Hf2PtSe3STe2 (space group Cm), +3% biaxial strain in the (001) plane, other dimensions held by SevenNet-l3i5+D3(BJ) (machine-learned potential) (remark: without LO-TO splitting) => ω_max(Γ) 294 1/cm
IrCoZnGa intermetallic (space group F-43m) by RPA@PBEsol (remark: doubtful: it includes the strain energy of another functional's geometry) => heat of formation -0.28 eV/atom
calcium zinc selenide (CaZn3Se4) (space group R3m) by DFT (r2SCAN) => calculated smallest valence-to-conduction band gap at the same k-point 1.826 eV
ScPd intermetallic (space group Pm-3m) by PET-OMAD-S (machine-learned potential) => G_Hill 36.48 GPa, polycrystalline Young's modulus (Hill) 98.80 GPa, C11 146.0 GPa, C12 96.53 GPa, C44 47.34 GPa, Poisson's ratio νH in the Hill approximation 0.354
ZnCdAs2P2 (space group P1) by r2SCAN+rVV10 => volume 21.4 A^3/atom
indium phosphide (InP) (space group P4_2/mnm) by DFT (r2SCAN) => K0 63 GPa; vs experiment: InP (zincblende, F-43m): bulk modulus 71.1 GPa (ultrasonic)
Sc3As2S (space group P-3m1) by DFT (PBEsol) => lattice parameter a 3.769 Å, unit-cell edge length c 9.220 Å, density 4.638 g/cm^3, mean distance to the closest neighbouring atom 2.656 Å
zinc-blende ZnSe (space group F-43m), -2% biaxial strain in the (110) plane by DFT (PBEsol) => calculated smallest valence-to-conduction band gap at the same k-point 1.219 eV; vs experiment: unstrained ZnSe (zincblende, F-43m): band gap 2.82 eV (direct)
CaSiN2 (space group I-42d) by DFT (PBEsol) => C13 109.7 GPa, C33 133.5 GPa, C44 111.1 GPa, Poisson's ratio νH in the Hill approximation 0.269, longitudinal wave speed cL in a polycrystal 8.586 km s⁻¹, transverse acoustic velocity vT in polycrystalline form 4.829 km s⁻¹
ScPt2Al (space group P63/mmc) by DFT (r2SCAN) => 300 K lattice-scattering resistivity in the basal plane 21.96 μΩ cm, phonon-induced electrical resistivity in the c direction at 300 K 38.26 μΩ cm, EPC constant λ 0.540, electron mean free path at 300 K 5.833 nm
Sr2Fe2OSe2F2 (space group I4/mmm), at 4 GPa by PBEsol+SOC => magnetic moment 0.87 μ_B/atom
Na2Ga2S3Se (space group P3m1), at 3 GPa by r2SCAN+D3(BJ) => volume 22.1 A^3/atom
Ag2AuAsSe4 (space group I-4) by SevenNet-0 (machine-learned potential) => volume 26.8 A^3/atom
LiNbO2 (space group P63/mmc) by r2SCAN+D3(BJ)-ATM => lowest optical-branch frequency at the BZ center (negative for an imaginary mode) 74.07 1/cm, direction-averaged optical dielectric constant 8.264, orientationally averaged refractive index in the long-wavelength limit 2.875
Sc2ZrPt3 intermetallic (space group Immm) by SOGGA11 => heat of formation -1.24 eV/atom
TaW2Mo intermetallic (space group Pm) by PET-OMAD-S (machine-learned potential) (remark: without LO-TO splitting) => ω_max(Γ) 229 1/cm
Zr6Ta3IrRh2 intermetallic (space group Cmmm) by DFT (r2SCAN) => calculated electronic band gap 0.00 eV
VMoSi3Ge (space group Cm), +4.5% biaxial strain in the (100) plane, other dimensions held by DFT (r2SCAN) => lowest optical-branch frequency at the BZ center (negative for an imaginary mode) 146.4 1/cm
Mg3Y6AlIn2 intermetallic (space group Immm) by HSEsol => calculated electronic band gap 0.00 eV
manganese mercury chloride (MnHgCl2) (space group C2/m) by hybrid DFT (HSE06) (remark: doubtful: it relaxed to a cell whose proportions differ from the given one's by over 8%) => electron effective mass m* 1.80 m_0
Nb2TiMo intermetallic (space group Cmm2) by DFT (r2SCAN) => electronic density of states near the Fermi level (within about 0.2 eV) 1.260 states/eV per atom, Fermi velocity averaged over the Fermi surface 3.454 10⁵ m/s, directionally averaged bare plasma frequency 5.737 eV, directionally averaged resistivity–mean free path product 6.639 10⁻¹⁶ Ω m²
aluminum niobium oxide (AlNbO4) (space group P2/c) by DFT (r2SCAN) => K0 221 GPa
magnesium zinc oxide (Mg2Zn3O5) (space group I-4m2) by rigid-ion Morse (force field) => volume 11.8 A^3/atom
barium titanium nitride (BaTiN2) (space group I-42d), at 5 GPa by DD-r2SCANH => calculated smallest valence-to-conduction band gap at the same k-point 3.088 eV